Simulation summary

SiC (silicon carbide) (space group P63mc), Si recoil, 4H polytype, on one of the polytype's inequivalent sites, bonded to 4 C, 192-atom cell at 0 K, kicked about 3° off the line of one of its bonds, away from that neighbour, 69° from pointing at a bonded neighbour, 69° from the c axis, on a line that passes 1.6 Å from the C atom 3.2 Å ahead, one trajectory after a recoil of 24.8 eV / r2SCAN (remark: not checked against measurements) / stored energy of the relaxed damage 14.27 eV
Al2O3, recoiling Al atom, corundum structure, bonded to 6 O, 190-atom cell at 0 K, kicked about 3° off [11-20], 29° from pointing at a bonded neighbour, on a line that passes 0.2 Å from the Al atom 4.8 Å ahead, one trajectory after a recoil of 42.8 eV / PBEsol on r2SCAN geometries (remark: not checked against measurements) / stored energy of the relaxed damage 5.91 eV
Si3N4 (silicon nitride), N recoil, β-Si3N4 structure, on a threefold axis, bonded to 3 Si, 182-atom cell at 0 K, kicked about 3° off the line of one of its bonds, away from that neighbour, 58° from pointing at a bonded neighbour, 92° from the c axis, on a line that passes 1.2 Å from the N atom 2.5 Å ahead / r2SCAN molecular dynamics (remark: not checked against measurements) / stored energy E_stored of the relaxed displacement damage from a primary knock-on atom of 17.2 eV 8.47 eV
AlN (aluminum nitride) (space group P63mc), N recoil, wurtzite structure, bonded to 4 Al, 192-atom cell at 0 K, kicked about 3° off [10-10], 59° from pointing at a bonded neighbour, on a line that passes 0.5 Å from the Al atom 3.6 Å ahead / r2SCAN molecular dynamics (remark: not checked against measurements) / stored energy E_stored of the relaxed displacement damage from a primary knock-on atom of 15.7 eV 9.44 eV / stored energy E_stored of the relaxed displacement damage from a primary knock-on atom of 17.2 eV 8.87 eV
C (carbon) (space group Fd-3m), C recoil, bonded to 4 C, 184-atom cell at 0 K, kicked along [-1 0.19 0], 47° from pointing at a bonded neighbour, on a line that passes 0.7 Å from the C atom 3.5 Å ahead, one trajectory after a recoil of 35.7 eV / HSE06 on r2SCAN geometries (remark: not checked against measurements; run without spin, though a magnetic state lies lower) / stored energy of the relaxed damage 19.54 eV
SiGe (space group F-43m), Si recoil, bonded to 4 Ge, 144-atom cell at 0 K, kicked along [0.34 0.92 -1], 49° from pointing at a bonded neighbour, on a line that passes 1.0 Å from the Si atom 3.8 Å ahead, one trajectory after a recoil of 10.9 eV / r2SCAN (remark: not checked against measurements) / stored energy of the relaxed damage 7.02 eV